First-principles data

When an N atom (in C2H8NSi; bonded to 2 C and Si) of reacted SiH3(NMe2) (split into C2H8NSi (on O) and H (on Si)) on dried amorphous SiO2, with strained, exposed Si and 1.4 free OH per nm² (coverage 0.69 per nm²) is calculated with r²SCAN+rVV10 (remark: one small patch, and a learned potential made the glass; the surface is metastable, as it has a lower form; other products may be lower), the shortest bond length N-C is 1.45 Å, the longest bond length N-C is 1.46 Å, the bond length N-Si is 1.71 Å and the height above the adsorbate-free surface's top heavy atom is 0.8 Å.